Computed values

Within SevenNet-0 (machine-learned potential), BaCo6As4 (space group I4/mmm) is found to have a ΔHf of -0.38 eV/atom. The neutral Cl vacancy in Cs2PtCl2Br2 (space group No. 25) (28-atom supercell, elemental reference states) was studied in WC (remark: doubtful: it includes the strain energy of another functional's geometry), where its energy of formation equals 3.17 eV.